the reaction SiH2I2* → SiHI2* + H* on Co/Si-terminated CoSi(100) precovered with 3.4 CO per nm², 1.17 nm² cell; rev-vdW-DF2 (remark: this method missed its lab check on clean surfaces' barriers; an adsorbed state may be short-lived); forward activation barrier from the adsorbed reactant: 0.25 eV
the reaction Al(CH3CH(CH2)CH3)(acac)* → Al(acac)* + CH3CH(CH2)CH3* on Al/Ru-terminated RuAl(110), acac: acetylacetonate; RPBE//rev-vdW-DF2; forward activation barrier from the adsorbed reactant: 0.55 eV
CH3CH2OH* → CH3CH2O* + H* on Rh(111) with 1.3 hfac ligands per nm² preadsorbed, 1.57 nm² cell, hfac: hexafluoroacetylacetonate; rev-vdW-DF2 (remark: this method missed its lab check on clean surfaces' barriers); forward activation barrier from the adsorbed reactant: 1.13 eV; transition-state energy relative to the separately adsorbed products: 1.11 eV
the reaction SiH4* → SiH3* + H* on Si-terminated CoSi2(111) precovered with 6.3 CH2CHCH2 per nm², 1.12 nm² cell; RPBE//rev-vdW-DF2 (remark: the surface itself rearranges; the barrier may be too high, as the path starts above the reactants' lowest state; the layer rearranges into a higher form than its reference, and a lower one may exist; the search may have missed a lower arrangement of the layer; the barrier may be too low, as DFT didn't follow the whole path; the reactant is unbound in this method, so this means little); forward activation barrier from the adsorbed reactant: 2.78 eV